- tetragonal Ba1 Ga2 In2 (I4/mmm, #139), biaxial ε∥ = +1.2%, (110) plane: DFT-HSE06 (remark: without LO-TO splitting) top zone-centre optical mode 201 cm^-1